| Compound | Space group | Theory | Density of states within about 0.4 eV of the Fermi level [states/eV per atom] |
|---|---|---|---|
| TiNbAl2 | P4/mmm | TPSS | 0.619 |